Simulation summary

At the RPBE//rev-vdW-DF2 level, the reaction Rh(C2H4)2(acac)* → Rh(C2H4)(acac)* + C2H4* on Rh(111) precovered with 1.3 acac per nm² (1.57 nm² cell, acac: acetylacetonate) (remark: DFT didn't follow the whole path; the reactant is unbound in this method, so this means little) shows an Ea from the adsorbed reactant of 0.58 eV.

According to optB88-vdW//rev-vdW-DF2, the reaction Ir(CH2CHCHCH2)(Cp)* → Ir(CH2CHCCH2)(Cp)* + H* on Ir(211) precovered with 5.5 H per nm² (1.82 nm² cell) (remark: the same calculation in rev-vdW-DF2 missed its lab check on clean surfaces' barriers) has an Ea from the adsorbed reactant of 0.92 eV and a transition-state energy referenced to the vapor-phase reactant of -2.38 eV.

At the RPBE//rev-vdW-DF2 level, Si2H6(a) → SiH3SiH2(a) + H(a) on the Ru(10-15) surface with a preadsorbed silicon density of 5.9 atoms/nm² (1.35 nm² cell) (remark: an adsorbate has partly split; an adsorbed state may be short-lived; it may split as it lands) shows an Ea from the adsorbed reactant of 0.03 eV.

According to rev-vdW-DF2, the surface reaction Mo(CH2CHCHCH2)3_ads → Mo(CH2CHCHCH2)2(CH2CHCCH2)_ads + H_ads on Mo(110) with 11.4 × 10¹⁴ cm⁻² of preadsorbed H (1.75 nm² cell) (remark: this method missed its lab check on clean surfaces' barriers) has an Ea from the adsorbed reactant of 0.57 eV and a transition-state energy referenced to the vapor-phase reactant of -2.62 eV.